DFT results

amorphous InGaZnO4 with a low mass density of 5.53 g cm⁻³, O atom (neighbours Ga at 1.91 Å (which has 4 O), Zn at 1.98 Å (4 O), Zn at 2.06 Å (4 O), In at 2.27 Å (5 O); 2.33 Å from the defect) at an O vacancy (charge +2; the missing O was bonded to 1 Ga and 2 Zn; nearest metals Zn at 2.2 Å, Ga at 2.3 Å, Zn at 2.5 Å, Zn at 3.1 Å and Ga at 3.7 Å); LAK ΔSCF on r2SCAN geometries (remark: not checked against measurements; a learned potential made the glass; without the cell's charged background, about 0.2 eV higher per unit of positive charge); oxygen 1s core-level binding energy minus its mean value in the film without defects 0.98 eV